Calculated properties

| Crystal | Case | Method | Remark | Result |
|---|---|---|---|---|
| the reaction SiH3Cl* → SiH2Cl* + H* on Co/Si-terminated CoSi(100) precovered with 13.7 Si per nm² | 1.17 nm² cell | optB88-vdW//rev-vdW-DF2 | not checked against measurements | reaction energy for separately adsorbed reactants and products -0.99 eV |
| reaction HfCp2Cl2* + SiCl3* → HfCp2Cl* + SiCl4* on Si-terminated HfSi(210) (axes b < c < a) | - | rev-vdW-DF2 | this method puts whole depositions too far uphill | reaction energy for separately adsorbed reactants and products 2.27 eV |
| surface reaction SiHI_ads → SiH_ads + I_ads on CoSi2(110), Co/Si termination | - | rev-vdW-DF2 | not checked against measurements | reaction energy for separately adsorbed reactants and products -0.66 eV |
| fluorinated (010)-oriented beta-phase Ga2O3, fluorine areal density 11.6×10¹⁴ cm⁻² | ligand transfer F* + SiCl2(CH3)2 → Cl* + SiFCl(CH3)2, which hands Cl to a top Ga atom (originally bonded to 3 F and 2 O), 1.37 nm^2 surface supercell | ωB97M-V//r²SCAN+rVV10 | not checked against measurements; the ligand ends on another atom; the surface is metastable, as it has a lower form | energy of the separated products relative to the most strongly bound state found 1.09 eV |
| dissociation of adsorbed CH3C(C)CH2 into CH3C(C)CH* and H* on Si-terminated Mo5Si3(110) | - | r²SCAN+rVV10//rev-vdW-DF2 | not checked against measurements | reaction energy for separately adsorbed reactants and products 0.06 eV |
| the reaction CH3C(CH)OH* → CH3C(CH)O* + H* on Ir(100) | - | RPBE//rev-vdW-DF2 | not checked against measurements | reaction energy for separately adsorbed reactants and products -0.62 eV |
| the reaction SiF2I2* → SiF2I* + I* on Mo/Si-terminated tetragonal MoSi2(110) | - | optB88-vdW//rev-vdW-DF2 | not checked against measurements | reaction energy for separately adsorbed reactants and products -0.97 eV |
| AlH3(N(CH3)3)(ads) → AlH2(N(CH3)3)(ads) + H(ads) on Ni2Al3(10-11) (Al-terminated) | - | r²SCAN+rVV10//rev-vdW-DF2 | this method puts whole depositions too far uphill | reaction energy for separately adsorbed reactants and products 0.17 eV |
| reaction Si2H6* → 2 SiH3* on Ru(10-15) precovered with 2.4 Me-amd per nm² | 1.69 nm² cell, Me-amd: N,N'-dimethylacetamidinate | optB88-vdW//rev-vdW-DF2 | not checked against measurements; an adsorbate has partly split; an adsorbed state may be short-lived; it may split as it lands | reaction energy for separately adsorbed reactants and products -0.72 eV |
| c-[C(CH3)(NCH3)N(CH3)SiH]* → SiHC(CH3)(NCH3)2* on Ni(111) | - | rev-vdW-DF2 | not checked against measurements | reaction energy for separately adsorbed reactants and products 0.71 eV |
| ZrBr2* + H* → ZrBr* + HBr* step on Al-terminated ZrAl3(110) with the D0₂₃ structure | - | rev-vdW-DF2 | this method puts whole depositions too far uphill | reaction energy for separately adsorbed reactants and products 2.00 eV |
| reaction Cu(P(CH3)3)(acac)* → Cu(acac)* + P(CH3)3* on Al/Cu-terminated η2-CuAl(001) (axes b < c < a) | acac: acetylacetonate | r²SCAN+rVV10//rev-vdW-DF2 | this method puts whole depositions too far uphill | reaction energy for separately adsorbed reactants and products -0.25 eV |
| Hf(NH)I* fragmentation step giving HfI* + NH* on a HfN(100) slab with an Hf/N mixed termination | - | RPBE//rev-vdW-DF2 | this method puts whole depositions too far uphill | reaction energy for separately adsorbed reactants and products 2.12 eV |
| Ge(100)-(2×1), with one F on each dimer atom | etch step (*Ge)2(*GeF)GeF + H(g) → (*Ge)2GeHF + *GeF• (H• breaking the Ge-Ge dimer bond), 1.28 nm² cell | rev-vdW-DF2//r²SCAN+rVV10 | not checked against measurements | E(product) − E(separated reactants) -2.05 eV |
| GaAs (110) slab with every top Ga bonded to one OH and every top As to one H | etch step *Ga + *AsH2 + HBr(g) → *Ga-Br + AsH3(g) (HBr turning AsH2 into AsH3; once the site has reacted with 1 HBr), 1.35 nm^2 surface supercell | RPBE//r²SCAN+rVV10 | not checked against measurements; other bonds change too; the surface is metastable, as it has a lower form | most favorable ΔE_r among the sites examined, with reactants and products both at infinite separation 0.19 eV |
| the reaction HCHO* → CH2* + O* on Al/Cu-terminated θ-CuAl2(101) | - | rev-vdW-DF2 | not checked against measurements | reaction energy for separately adsorbed reactants and products -1.31 eV |